DFT results

Formula; Space group; Method; Remark; Result
cubic V2CuS4; F-43m, no. 216; r2SCAN meta-GGA; -; "EFG tensor eigenvalue V_zz for V -1.57 ×10²¹ V/m²; V-site field-gradient asymmetry parameter 0.00; abs(C_Q) for V 1.97 MHz; highest pure quadrupole resonance frequency of vanadium 0.423 MHz"
tetragonal Ag2Pd5Te; I4mm, no. 107; r2SCAN meta-GGA; -; "Pd–Te nearest-neighbor distance 2.52 Å; Pd–Ag nearest-neighbor distance 2.80 Å"
orthorhombic Ga6AuRu5; Immm, no. 71; r2SCAN meta-GGA; -; "ε_1 at 633 nm 5.7; imaginary part of the relative permittivity at 633 nm 15"
tetragonal TaSiP; P4/nmm, no. 129; r2SCAN meta-GGA; -; compression modulus 185 GPa
orthorhombic Pd5Mn2As; Pbam, no. 55; r2SCAN meta-GGA; -; "Pd–As nearest-neighbor distance 2.57 Å; Mn–Pd nearest-neighbor distance 2.67 Å"
PbWF5; C2/c; r2SCAN+U; -; m_e* 0.72 mₑ
monoclinic VAgCl5; C2/c, no. 15; r2SCAN+U+rVV10; -; "absolute difference between majority- and minority-spin VBM energies 0.04 eV; fully spin-polarised energy range at the bottom of the conduction band 0.94 eV"
tetragonal AuPd3Y2Si4; P-4m2, no. 115; r2SCAN meta-GGA; -; "optical reflectivity R at 450 nm 43 %; optical reflectivity R at 550 nm 49 %; optical reflectivity R at 633 nm 49 %; optical reflectivity R at 650 nm 50 %"
rhombohedral PbPuB2O6; R-3, no. 148; r2SCAN meta-GGA; -; enthalpy of formation -2.60 eV atom⁻¹
Sr2CeCu2Se5; C2/m; r2SCAN meta-GGA; -; cell volume per atom 24.7 A^3/atom
cubic Tl3Lu; Pm-3m, no. 221; r2SCAN meta-GGA; metallic, and in good metals electrons carry most of the heat; "bulk modulus divided by modulus of rigidity 4.21; longitudinal sound velocity 2.38 km s⁻¹; shear wave velocity 1.01 km s⁻¹; average sound velocity 1.14 km s⁻¹; Debye characteristic temperature 115 K; minimal lattice thermal conductivity (k_min) 0.28 W m⁻¹ K⁻¹"
cubic FeBiRa2O6; Fm-3m, no. 225; r2SCAN+U shifted to the HSE06 gap; -; "direct contribution to the absorption coefficient at 589 nm 7.7 per μm; theoretical maximum power conversion efficiency of a 0.5 μm thick solar cell from direct absorption 15.3 %"